* β-ZrF4(100) with one added ZrF4 unit, added Zr atom (originally bonded to 6 F) carrying 1 CH3COO (the surface has 1 F fewer), 1.54 nm² cell: r²SCAN+rVV10 atoms-in-molecules (AIM) Bader charge of Zr 2.86 e, summed ligand Bader charge -0.61 e, displacement of the Zr atom toward the vacuum -0.05 Å, shortest Zr-surface bond distance, d_min 2.00 Å, no. of Zr-surface bonds left 4
* OH/H-terminated AlN(10-10) (one OH on each surface Al, one H on each surface N), loss peak (mostly the O-H stretch of weakly hydrogen-bonded OH bonded to Al) in the infrared difference spectrum (after less before, reacting groups only, field normal to the surface, 20 cm-1 line width) of the step O-H* + SiMe3(NMe2) → O-SiMe3* + HNMe2, 0.9 nm² cell: r²SCAN+rVV10 (remark: the product may have lower forms) harmonic frequency ω 3751 1/cm